Simulation summary

According to HSE06 hybrid DFT, substitutional Y on the Mo site with an adjacent H adatom in freestanding single-layer 2H-MoS₂ (remark: the same atoms are lower as another defect; such sites, shapes and spins missed their lab check) has a net atomic charge of Y from Bader analysis, charge state 0 of 1.78 e, a shortest H–S bond length, charge state 0 of 1.34 angstrom, a h_H above the outer atomic plane (q = 0) of 1.23 angstrom, a net atomic charge of H from Bader analysis, charge state 0 of 0.08 e, a net magnetic moment from spin at q = -1 of 1 μ_B and a shortest Y–S bond length, charge state -1 of 2.57 angstrom.
According to r2SCAN meta-GGA, Y substituting for Al in ordered Ga₀.₈₇₅Al₀.₁₂₅As (F4̄3m) (alloy with an ordered atomic arrangement) has a QTAIM charge of the Y atom with the defect in the 0 charge state of 1.78 e.